formula & theory & remark & result \\
\hline
Fm-3m BaO(100) on P63/mmc Na3Sb(0001) & r2SCAN+rVV10 with HSE06 band edges & - & valence offset (film less substrate) -1.65 eV; conduction offset (film less substrate) 0.68 eV \\
Fm-3m Ac(111) on P-62m CaAgP(10-10) & r2SCAN+rVV10 & this method failed a lab check: work of separation & work of separation 2.18 J/m² \\
InAs(001)/W interface & DFT (r2SCAN) & - & interface energy 1.74 J/m² \\
GaSb(001)/Zr3Cu4Si2 interface & DFT (r2SCAN) & - & interface energy 0.64 J/m² \\
ZnMgS (Zn content 18.75%)/MgS on a (001) ZnSe substrate & HSE06+SOC & - & electron barrier from the first layer into the second 0.139 eV; hole barrier from the first layer into the second 0.236 eV; computed first layer's gap 4.164 eV; computed second layer's gap 4.539 eV \\
Y0.5Bi0.5Al0.25In0.75O3/KNbO3 on a (001) KNbO3 substrate & a dielectric-dependent hybrid+SOC & this method failed a lab check: barrier for electrons & electron barrier from the first layer into the second -1.840 eV \\
tetragonal PbTiO3(100) contacted by WB(112) & r2SCAN+rVV10 with HSE06 band edges & this method failed a lab check: a barrier's change between two metals on one substrate & electron barrier 0.59 eV; hole barrier 2.27 eV \\
Si(100)/BiInO3(110) junction & r2SCAN+rVV10 & - & work of separation 1.51 J/m²; shortest distance across 1.61 Å; interface dipole 0.65 eV \\
TaIr3 on AlP(110) & DFT (r2SCAN) & - & interface energy 0.47 J/m² \\
c-BN(001)/LaS interface & r2SCAN with HSE06 band edges & this method failed its lab check & electron barrier 2.77 eV; hole barrier 3.01 eV \\
MoSeS/Bi2Te3 van der Waals heterostructure & r2SCAN+rVV10 with HSE06 band edges & this method failed a lab check: barrier for holes & hole barrier from the lower sheet into the upper 0.611 eV \\
cubic La(100)/triclinic HfZrO4(001) [baddeleyite (001)] junction & r2SCAN+rVV10 & - & shortest distance across 2.41 Å; interface dipole -0.93 eV \\
ZnTe(001)/TiSi2 interface & r2SCAN with HSE06 band edges & this method failed a lab check: a barrier's change between two contacts on one III–V crystal; this method failed a lab check: a barrier's change between two nitrides or other such compounds on Si or Ge & electron barrier 0.81 eV; hole barrier 1.15 eV \\
interface between a-Ti0.7Ga0.3O1.35N0.34 and 4H-SiC & r2SCAN with hybrid band edges & a learned potential made the glass & hole barrier 1.18 eV \\
Fm-3m Cu(110) on P21/m MoTe2(001) & r2SCAN+rVV10 & - & work of separation 1.23 J/m²; shortest distance across 2.56 Å; contact potential -0.21 eV \\
Ba2ZnSb2(010)/La2SiO5(100) & r2SCAN+rVV10 with HSE06 band edges & - & valence offset (film less substrate) 4.13 eV; conduction offset (film less substrate) -1.50 eV \\